First-principles data

Calculations on the reaction [C2H5O]* + Hf(OtBu)4 → OtBu* + [C2H5O]Hf(OtBu)3 (Hf(OtBu)4 = tetrakis(tert-butoxo)hafnium) at a full inhibitor layer of ethanol (bound by EtOH + OH* → C2H5O* + H2O; 5.9 per nm²) on amorphous HfO2 with 6.7 OH per nm² (1.19 nm² cell) with rev-vdW-DF2//r²SCAN+rVV10 (remark: not checked against measurements; in the adsorbed product the ligand only bridges to the surface; one patch of a glass that a learned potential made) yield a reaction energy with the products still adsorbed, referenced to the separated reactants of 1.80 eV.